HSE06 run on alpha-Ge, point defect Nb_Ge, at the measured lattice, charge -1, spin 1, about Td symmetry, nucleus: Ge with 4 Ge at 2.44 to 2.45 Å, 4.04 Å from the atom with the most spin, mean of 12 alike (remark: the isotropic part lacks core polarization) finished: principal ⁷³Ge hyperfine value (smallest in size) = -8.27 MHz, principal ⁷³Ge hyperfine value (middle in size) = -8.30 MHz, principal ⁷³Ge hyperfine value (largest in size) = -9.06 MHz
HSE06 run on quartz-type GeO2, Si_Ge-Al_Ge, charge 0, spin 1/2, about C1 symmetry, nucleus: Ge with 4 O at 1.72 to 1.82 Å, 1.82 Å from the atom with the most spin (remark: HSE06, which gave the structure, may spread the hole too far; the isotropic part lacks core polarization) finished: principal ⁷³Ge hyperfine value (smallest in size) = 13.9 MHz, principal ⁷³Ge hyperfine value (middle in size) = 14.2 MHz, principal ⁷³Ge hyperfine value (largest in size) = 15.2 MHz
HSE06 run on zinc-blende SiGe (F-43m), Zn on Si's site, an ordered alloy, charge -1, spin 1/2, about Cs symmetry, nucleus: Ge with 4 Si at 2.40 to 2.41 Å, 3.89 Å from the atom with the most spin, mean of 2 alike (remark: probably depends on the cell's size; the isotropic part lacks core polarization) finished: principal ⁷³Ge hyperfine value (smallest in size) = -2.06 MHz, principal ⁷³Ge hyperfine value (middle in size) = -2.23 MHz, principal ⁷³Ge hyperfine value (largest in size) = -8.51 MHz
HSE06 run on wurtzite GaN, Li_Ga-Ge_Ga, charge 0, spin 1/2, about Cs symmetry, nucleus: Ge with 4 N at 1.83 to 1.89 Å, part of the defect, 5.12 Å from the atom with the most spin (remark: the isotropic part lacks core polarization) finished: principal ⁷³Ge hyperfine value (smallest in size) = 0.08 MHz, principal ⁷³Ge hyperfine value (middle in size) = 0.10 MHz, principal ⁷³Ge hyperfine value (largest in size) = -0.12 MHz